Q: What does the Bethe-Salpeter equation (on r2SCAN's bands) give for zircon-type ScVO4 [I41/amd]?
A: The Bethe-Salpeter binding energy E_b of the first singlet exciton is 0.734 eV, the splitting between the lowest singlet and the first non-dark singlet is 325 meV and the singlet–triplet energy gap ΔE_ST is 360.2 meV.

Q: What does the Bethe-Salpeter equation (on r2SCAN's bands) give for monoclinic ordered GaSn0.5Ge0.5O4B [P21/m] (gap: G0W0)?
A: The Bethe-Salpeter binding energy E_b of the first singlet exciton is 0.831 eV, the energy separation from S_1 to the first bright excitonic state is 0.000 meV, the splitting between the lowest singlet and the first non-dark singlet is 0.000 meV, the total oscillator strength of the first bright excitonic transition is 2.23 per nm³, the polarization-maximized oscillator strength of the lowest bright excitonic transition is 6.7 per nm³ and the singlet–triplet energy gap ΔE_ST is 568.2 meV.